## trigonal PoSbBr in #156
HISS+SOC results
calculated band gap: 0.2 eV

## tetragonal Ti2Ni2CuAl5 (100) surface in #127, 17.4-Å-thick slab
HSE12 results
calculated band gap: 0.0 eV

## tetragonal La14YAl in #123, neutral La monovacancy (site 4 of 5), vs. pure elements, 32 atoms/cell
r²SCAN+rVV10 results
remark: doubtful: it includes the strain energy of another functional's geometry
defect formation energy: 1.6 eV

## orthorhombic USeTe in #62
vdW-DF2 results
remark: doubtful: it includes the strain energy of another functional's geometry
E_form: -1.0 eV per atom

## Nb6CoRh in Pm-3
MACE-MPA-0 (machine-learned potential) results
E_form: -0.2 eV per atom

## tetragonal TaCu5 in #123
DFT (r2SCAN) results
E_form: 0.1 eV per atom

## Mn4Ru4Rh4SiGe3 in P-43m
PET-OMat-S (machine-learned potential) results
E_form: -0.4 eV per atom

## orthorhombic GeSb2Te4 in #55
rev-vdW-DF2 results
volume: 33 Å^3/atom

## orthorhombic LaPtNi2Pd2 in #65
DFT (PBEsol) results
bulk modulus: 163 GPa

## Mg4Ta3MnN8 in R-3m, neutral Mg-on-Ta antisite, 32-atom cell
hybrid DFT (HSE06) results
density of states within about 0.4 eV of the Fermi energy: 0.089 states/eV per atom
spin polarisation in the vicinity of the Fermi level: 35.34 %
total magnetic moment per cell: 8.611 μB
largest atomic spin magnetic moment: 4.229 μB

## triclinic TaW3S7Te in #1, neutral S monovacancy (site 5 of 7), 24 atoms per supercell
r²SCAN+D3(BJ) results
density of states within about 0.4 eV of the Fermi energy: 0.259 states/eV per atom

## cubic Ba2TiTaO6 in #225, neutral Ta-on-Ti antisite defect, vs. pure elements, 40 atoms/cell
MACE-MPA-0 (machine-learned potential) results
defect formation energy: 1.7 eV

## monoclinic PdNb2S6 in #12, Cl-for-S substitution (site 1 of 3), 1/18 substitution
HSE06+D3(BJ) results
density of states within about 0.4 eV of the Fermi energy: 0.115 states/eV per atom

## β-NaN3
MACE-MPA-0 (machine-learned potential) results
E_form: -0.2 eV per atom
lab value: formation enthalpy 22 kJ/mol (298 K)

## cubic V7Pt in #229, Ni-for-Pt substitution, 1/4 substitution
hybrid DFT (HSE06) results
substitutional energy: 2.1 eV

## monoclinic Co3Ni4Cu in #10, neutral C in an interstitial position, 32 atoms per supercell
hybrid DFT (HSE06) results
density of states within about 0.4 eV of the Fermi energy: 0.241 states/eV per atom
spin polarisation in the vicinity of the Fermi level: -23.33 %
total magnetic moment per cell: 34.54 μB
largest atomic spin magnetic moment: 2.107 μB